| crystal | space group | functional | formation energy [eV atom⁻¹] |
|---|---|---|---|
| Sn2C5Si | P3m1 | PET-MAD-S 1.6 (machine-learned potential) | 1.09 |
| AsCd$_{3}$P | P$\bar{6}$m2 | PET-OMAD-S (machine-learned potential) | 0.03 |